Calculated properties

We ran SCAN+rVV10 on a (110) film of Ti5In4 (about 7 Å thick, with Sn for the outermost In) and found that its WF is 4.40 eV.